First-principles data

* BaYBi (I4/mmm), (100) surface, 4.9 Å film: r2SCAN meta-GGA surface energy 0.64 J/m²
* NiPd₂, (001) film, roughly 12 Å in thickness, corresponding to a {110} face of the cubic parent: DFT-LDA WF 4.94 eV
* Ga₂Mo₂C (P6₃/mmc, #194), aluminum at the molybdenum position, dopant: Al, 8.33%: DFT-LDA density of electronic states g(E) within roughly 0.4 eV on either side of the Fermi level 0.429 states/eV per atom
* Ga₃MnLa₃Ge₂ (P6̄2m, #189), (101̄0) face, 18.7 Å thin film: TASK (remark: not the ground state) magnetization M 0.41 μB/atom
* Au₃NiLa₂Ge₄ (P4̄m2, #115), neutral missing germanium atom (site 1 of 3), vs. pure elements, 30 atoms/cell: r2SCAN meta-GGA E_form 0.26 eV
* Al₂AsSb (Pmc2₁, #26): optB88-vdW lowest zone-center optical phonon frequency (negative if imaginary) 50.94 1/cm
* Tl₂PdF₆ (Fm3̄m, #225), (110) face, 12.1 Å thin film: HSE06 hybrid DFT average distance from each atom to its closest neighbor 2.131 Å, film thickness t from the outermost nuclear positions 11.58 Å, shortest nearest-neighbor distance 1.897 Å
* MoNbO₄ (I4̄m2, #119): PET-OMAD-S (machine-learned potential) arithmetic mean of the Voigt and Reuss shear moduli 76.35 GPa, isotropic Young's modulus in the Voigt–Reuss–Hill (VRH) scheme 203.3 GPa, C11 660.2 GPa, C12 102.1 GPa, C13 42.10 GPa, C33 283.0 GPa
* Ca2In8Sn (Cmmm), Ga substituting for In (site 3 of 3), 1 in 24: PET-OMAD-S (machine-learned potential) energy of substitution 0.11 eV
* Bi₂Ni₃Se₂ (I2₁3, #199): optB88-vdW density of electronic states g(E) within roughly 0.4 eV on either side of the Fermi level 0.351 states/eV per atom
* AlSc₆Mg₅ (Cmmm, #65), zinc at the magnesium position (next to 6 Mg and 8 Sc), 1 out of 15: r2SCAN meta-GGA length of lattice vector a 5.011 Å, b-axis length 15.05 Å, cell length c 7.051 Å, average bond length at the dopant site (14 nearest neighbors) 3.253 Å, lattice volume change on a per-atom basis -1.377 %
* Ga₂InP₂Sb (Imm2, #44): HSE06 hybrid DFT calculated smallest direct gap 0.875 eV
* Hf3RhCu2Al3 (P31m), Zn substituting for Al, 1 in 9: DFT (PBEsol) energy of substitution 0.79 eV
* MgCa₄Te₅ (Immm, #71): DFT (PBEsol) formation energy from the elements -1.47 eV/atom
* TaLaN₂O (Fmm2, #42), carbon at the nitrogen position (4-fold site), 1 out of 12: r2SCAN meta-GGA energy of substitution 3.76 eV
* ZrNH (P4/nmm, #129): HSE06 hybrid DFT optical transition energy (median) 6.129 eV
* Be₂SrN₂ (I4/mcm, #140), (100) face, 8.4 Å thin film: DFT (PBEsol) surface energy 2.25 J/m²
* Hf₂SSe₃, sheet: rev-vdW-DF2 calculated maximum gap around the Fermi energy 0.772 eV, calculated electronic gap between occupied and empty levels 0.772 eV
* Ga₄Zn₃MgBa₂ (C222, #21), gold at the zinc position (5-fold site), 1 out of 9: r2SCAN meta-GGA energy of substitution -0.65 eV
* ScSbSeTe2, Bi substituting for Se in a sheet, 1 in 4: HSE06 hybrid DFT calculated maximum gap around the Fermi energy 0.961 eV, calculated electronic gap between occupied and empty levels 0.000 eV
* CoHf₂N₂ (I4/mmm, #139), (001) face, 11.6 Å thin film: HSE06 hybrid DFT calculated electronic band gap 0.00 eV
* ScAsO₃ (R3m, #160), neutral interstitial neon, vs. pure elements, 35 atoms/cell: HSE06 hybrid DFT (remark: doubtful: it includes the strain energy of another functional's geometry) E_form 0.92 eV
* TaMoN2 (P-3m1), (11-20) surface, 4.3 Å film: DFT (PBEsol) surface energy 2.88 J/m²
* Al₄V₅ (I4/mmm, #139), (110) face, 6.1 Å thin film: PET-OMat-S (machine-learned potential) surface energy 1.62 J/m²